First-principles data

Task: estimate the r2SCAN result for an O vacancy capturing one H in amorphous Ga-Zn-O (Ga:Zn = 1:1) (charge 0, H coordinated by 2 Zn (1.63 Å, 1.64 Å), nearest-neighbour O of H at 2.76 Å) (remark: a learned potential made the glass).
Answer: net charge on H by Bader partitioning -0.42 e

Task: estimate the optB86b-vdW result for a 4-monolayer-thick MoS<sub>2</sub> nanosheet in an AbA-BcB-AbA-BaB arrangement (stacking sequence read from the bottom up, capital letters denote anions) (remark: not checked against measurements).
Answer: average electrostatic potential at the atoms of layer 2 relative to those of layer 1 (layers numbered from the bottom) -48.7 mV, average electrostatic potential at the atoms of layer 3 relative to those of layer 2 (layers numbered from the bottom) 56.5 mV and average electrostatic potential at the atoms of layer 4 relative to those of layer 3 (layers numbered from the bottom) -7.9 mV

Q: What does r2SCAN+rVV10 give for Mo(CO)6 adsorbed on dehydrated amorphous SiO<sub>2</sub> with 1.4 free OH groups per nm² and strained, exposed Si atoms (1.45 nm² supercell) (remark: one patch of a glass that a learned potential made; the slab has a lower form)?
A: The dipole moment change per cell upon adsorption (positive end outward = positive) is -0.05 e Å, the ΔZPE for adsorption is 0.02 eV and the entropy of adsorption in the harmonic approximation at 250 °C and 1 bar is -177 J/(mol K).

Q: What does B2GP-PLYP-D3(BJ)//ωB97X-D3(BJ) give for gaseous MoMe(CO)⁻ (quintet, anion of: carbonyl(methyl)molybdenum) (remark: a ground state's spin is unsure)?
A: The E<sub>el</sub>(S = 1) − E<sub>el</sub>(S = 2) is -0.07 eV.

Task: estimate the r2SCAN+rVV10//rev-vdW-DF2 result for WAl<sub>5</sub>(10-12) surface (No. 182) (outer planes as cut: AlW/Al2/AlW/Al2 at depths of 0.0/0.5/1.0/1.5 Å) (remark: not checked against measurements).
Answer: surface energy σ (at mid-range chemical potentials) 2.6 J/m^2

Task: estimate the optB88-vdW//r2SCAN+rVV10 result for the reaction Hf(NEtMe)4 → Hf(NEtMe)3* + NEtMe* (with further changes of bonds; Hf(NEtMe)4 = tetrakis(ethylmethylamido)hafnium) on OH-covered wurtzite CoO(0001) (5.7 bridging OH/nm²) as a model for the native oxide on Co (1.40 nm² supercell) (remark: r2SCAN+rVV10 missed its lab check on barriers; a higher saddle may lie on the way; includes a rearrangement of the surface; this method nearly closes the oxide's gap).
Answer: activation barrier relative to the adsorbed state 0.55 eV

Task: estimate the LAK on r2SCAN geometries result for a Zn atom (bonded to 5 O; to 6 O without the defect; 2.58 Å from the defect) at an O vacancy (charge 0; the missing O was bonded to 1 In, 1 Ga and 2 Zn; nearest metals Ga at 1.5 Å, Zn at 1.7 Å, In at 2.3 Å, Zn at 2.6 Å and Zn at 3.3 Å) in amorphous InGaZnO<sub>4</sub> (a-InGaZnO<sub>4</sub>) (remark: such values missed their lab check; a learned potential made the glass).
Answer: QCC C_Q for Zn-67 23.3 MHz

Task: estimate the scalar-relativistic PBE0 result for an isolated neutral P–Cr atom pair (lowest-energy spin-unrestricted solution found) (remark: unlike r2SCAN's).
Answer: net number of unpaired electrons at 0.7 Å 3 and net number of unpaired electrons at 1 Å 5

Q: What does ωB97X-D3(BJ) give for gaseous TaF4(NHMe) (name: tetrafluoro(methylamido)tantalum)?
A: The zero-point vibrational energy (ZPVE) is 1.734 eV.

Q: What does r2SCAN give for Au on Al's site in B2 NiAl (Pm-3m) (remark: not checked against measurements)?
A: The principal value of the isotropic elastic dipole tensor, P (positive = expansive) is 5.2 eV.

Task: estimate the optB88-vdW//rev-vdW-DF2 result for CO* -> C* + O* on Si-terminated NiSi<sub>2</sub>(111) (remark: not checked against measurements).
Answer: energy of reaction with all species adsorbed separately 0.46 eV

Task: estimate the LAK on r2SCAN geometries result for an O atom (bonded to 3 In; 3.71 Å from the defect) at interstitial H (charge -1; as a hydroxyl; nearest metals In at 2.6 Å, In at 2.7 Å, In at 3.0 Å, In at 3.2 Å and In at 3.2 Å) in amorphous In<sub>2</sub>O<sub>3</sub> (a-In<sub>2</sub>O<sub>3</sub>) (remark: such values missed their lab check; a learned potential made the glass; it may ionize in a larger cell; metals trap two of the electrons, and in HSE06 such forms are almost never as stable as charge +1; includes a lasting rearrangement of the glass).
Answer: C_Q(¹⁷O) 4.18 MHz

Q: What does RPBE//rev-vdW-DF2 give for SiH<sub>3</sub>SiH<sub>2</sub> adsorbed on a NiSi(111) surface terminated by nickel and silicon and already carrying 1.9 cyclopentadienyl ligands per square nanometer (surface cell area 1.54 nm²) (remark: the same calculation in rev-vdW-DF2 missed its lab check on clean surfaces; the clean surface's cell may differ in width)?
A: The adsorption energy penalty vs. the clean surface (positive = weaker binding) is 0.00 eV.

Task: estimate the r2SCAN on HSE06 geometries result for interstitial Ti in monoclinic HfO2 (P21/c) (charge +1, spin 1/2, about Ci symmetry, nucleus: Hf with 7 O at 2.05 to 2.24 Å, 2.96 Å from the atom with the most spin, mean of 2 alike) (remark: hardly checked against measurements for such a metal; the isotropic part lacks core polarization).
Answer: A<sub>iso</sub>(¹⁷⁷Hf) -11.5 MHz and axial part (A∥ − A<sub>iso</sub>)/2 of the ¹⁷⁷Hf hyperfine tensor 1.26 MHz

Task: estimate the r2SCAN+rVV10//rev-vdW-DF2 result for the Al/Rh-terminated RhAl(110) surface with adsorbed Rh(CH<sub>3</sub>C(O)CC(CH<sub>3</sub>)O) (remark: the same calculation in rev-vdW-DF2 missed its lab check).
Answer: formation energy (reference phases: Rh(s), CH<sub>4</sub>(g), H<sub>2</sub>O(g), H<sub>2</sub>(g)) 5.92 eV

Q: What does ωB97M(2)//PBE0-D3(BJ) give for the gas-phase reaction AuCl(C2Me2) → AuCl + butyne (C2Me2: 2-butyne, butyne: 2-butyne) (remark: this method missed its lab check)?
A: The DH_298 (bond dissociation enthalpy) is 203.0 kJ/mol.